Simulation summary

N12-SX run on Pb2SnCdTe4 in R3m, R3m order with 30% unlike pairs (remark: doubtful: it includes the strain energy of another functional's geometry) finished: energy relative to the R-3m order = -1.215 meV/atom
DFT (PBEsol) run on Ni₂MnZr₂ in Immm finished: calculated band gap = 0.00 eV
DFT (PBEsol) run on Pt₂Zr in Immm finished: lowest optical phonon at the zone centre (negative if imaginary) = 86.92 cm⁻¹
hybrid DFT (HSE06) run on InPt₂U in I4/mmm, biaxially strained by +3% in the (001) plane finished: magnetic moment = 0.00 μB per atom